Ca2SiO4 (space group P21/c); r²SCAN; 11 component of the elastic stiffness tensor in Voigt notation 173 GPa; 12 component of the elastic stiffness tensor in Voigt notation 72.1 GPa; 13 component of the elastic stiffness tensor in Voigt notation 68.9 GPa; 22 component of the elastic stiffness tensor in Voigt notation 150 GPa; 23 component of the elastic stiffness tensor in Voigt notation 72.0 GPa; 33 component of the elastic stiffness tensor in Voigt notation 127 GPa
La3Ni4P4 (space group #71); r²SCAN; 11 component of the elastic stiffness tensor in Voigt notation 231 GPa; 12 component of the elastic stiffness tensor in Voigt notation 67.4 GPa; 13 component of the elastic stiffness tensor in Voigt notation 80.6 GPa; 22 component of the elastic stiffness tensor in Voigt notation 194 GPa; 23 component of the elastic stiffness tensor in Voigt notation 86.2 GPa; 33 component of the elastic stiffness tensor in Voigt notation 187 GPa
Cs3NiF7 (space group #127); r2SCAN+U; 11 component of the elastic stiffness tensor in Voigt notation 32.0 GPa; 12 component of the elastic stiffness tensor in Voigt notation 24.1 GPa; 13 component of the elastic stiffness tensor in Voigt notation 20.6 GPa; 33 component of the elastic stiffness tensor in Voigt notation 52.6 GPa; 44 component of the elastic stiffness tensor in Voigt notation 15.6 GPa; 66 component of the elastic stiffness tensor in Voigt notation 15.4 GPa
BiMn(AsO4)2 (space group #119); r2SCAN+U; 11 component of the elastic stiffness tensor in Voigt notation 165 GPa; 12 component of the elastic stiffness tensor in Voigt notation 67.4 GPa; 13 component of the elastic stiffness tensor in Voigt notation 90.9 GPa; 33 component of the elastic stiffness tensor in Voigt notation 286 GPa; 44 component of the elastic stiffness tensor in Voigt notation 51.8 GPa; 66 component of the elastic stiffness tensor in Voigt notation 19.0 GPa
Zr3ZnAl2 (space group P4/mmm); r²SCAN; 11 component of the elastic stiffness tensor in Voigt notation 132 GPa; 12 component of the elastic stiffness tensor in Voigt notation 101 GPa; 13 component of the elastic stiffness tensor in Voigt notation 91.3 GPa; 33 component of the elastic stiffness tensor in Voigt notation 142 GPa; 44 component of the elastic stiffness tensor in Voigt notation 92.2 GPa; 66 component of the elastic stiffness tensor in Voigt notation 35.9 GPa
La2ZnSb4 (space group P-4m2); r2SCAN+rVV10; 11 component of the elastic stiffness tensor in Voigt notation 116 GPa; 12 component of the elastic stiffness tensor in Voigt notation 48.9 GPa; 13 component of the elastic stiffness tensor in Voigt notation 46.6 GPa; 33 component of the elastic stiffness tensor in Voigt notation 69.8 GPa; 44 component of the elastic stiffness tensor in Voigt notation 34.0 GPa; 66 component of the elastic stiffness tensor in Voigt notation 54.2 GPa
Sm3(BO3)S3 (space group #2); r²SCAN; 45 component of the elastic stiffness tensor in Voigt notation 4.0 GPa; 46 component of the elastic stiffness tensor in Voigt notation 1.5 GPa; 56 component of the elastic stiffness tensor in Voigt notation -3.1 GPa
SrNiIrO6 (space group #149); r2SCAN+U; 11 component of the elastic stiffness tensor in Voigt notation 220 GPa; 12 component of the elastic stiffness tensor in Voigt notation 101 GPa; 13 component of the elastic stiffness tensor in Voigt notation 70.4 GPa; 33 component of the elastic stiffness tensor in Voigt notation 130 GPa; 44 component of the elastic stiffness tensor in Voigt notation 43.7 GPa; 15 component of the elastic stiffness tensor in Voigt notation -17.0 GPa